{"formula": "freestanding HfO2 membrane with (111) faces and 2 cation layers, derived from the polar oIII polymorph (Pca2_1)", "case": "polar axis ∥ c, double-sided H2O adsorption at 4 per 45 Å² per face", "xc": "r²SCAN on r²SCAN+rVV10 geometries", "remark": "not checked against measurements; some molecules are loosely bound and turn easily; sensitive to the arrangement of H", "electron potential energy in vacuum outside the positive polar surface minus that outside the negative one [eV]": -0.39}